DFT results

* orthorhombic ScMnPt₂ [#47]: DFT-r2SCAN density 12.50 g/cm³, energy above competing phases 26 meV/atom, cohesive energy 5.68 eV/atom, states at Fermi level 0.33 per eV per atom
* LaRhC2 [P41]: DFT-r2SCAN formation energy -0.45 eV per atom
* skutterudite CoAs₃ [#204]: DD-r2SCANH with spin-orbit coupling excess of the least direct gap over the band gap by DD-r2SCANH 0.00 eV
* PrNiGe3 [Cmmm], (131) surface: DFT-r2SCAN (remark: on (131), C next to Ni and Pr, H to Ni) barrier to splitting adsorbed CH4 in r2SCAN 1.20 eV, barrier to splitting gaseous CH4 in r2SCAN 0.987 eV, transition-state energy for splitting CH4 in r2SCAN 0.99 eV
* (001) orthorhombic WIr₂ surface [#63]: DFT-r2SCAN surface energy 2.88 J/m²
* (202̄1) hexagonal Nb₃GaC₂ surface [#194]: DFT-r2SCAN surface energy 2.18 J/m²
* monoclinic ZnMoO₄: DD-r2SCANH with spin-orbit coupling excess of the least direct gap over the band gap by DD-r2SCANH 0.02 eV
* Ti3TcZn2 [P-3m1]: DFT-r2SCAN bulk modulus 153 GPa
* tetragonal Ti₂NbPd [#123]: r2SCAN+rVV10 formation energy -0.32 eV per atom
* CuCrO4 [Cmcm], (110) surface: DFT-PBEsol surface energy 0.47 J/m²
* orthorhombic CuGeAsS [#31]: a search for surface states (r2SCAN) calculated part of the gap that surface states fill 0.00 eV, calculated reach of filled surface states into the gap 0.00 eV, calculated reach of empty surface states into the gap 0.00 eV
* Hf4BeN2 [Cmcm], (130) surface: DFT-r2SCAN work function 3.74 eV
* orthorhombic La₃InGe [#42]: DFT-r2SCAN largest atomic moment 0.26 μB, magnetisation 0.06 T, size of the spin polarisation at Fermi level 30 %
* triclinic Zr₇TiMo₄O₁₆(PO₄)₈ [#1]: DD-r2SCANH with spin-orbit coupling calculated band gap 6.23 eV
* Mo3B2 [P4/mbm], dilute Be solute: DFT-r2SCAN heat of solution of Be on B's site -0.73 eV, heat of solution of Be on B's site at saturation 0.02 eV, change of volume by one atom of Be on B's site 2.2 Å³
* orthorhombic BiGaO₃ [#54]: DFT-HSE06 calculated least direct gap 3.17 eV, calculated band gap with spin-orbit coupling 2.91 eV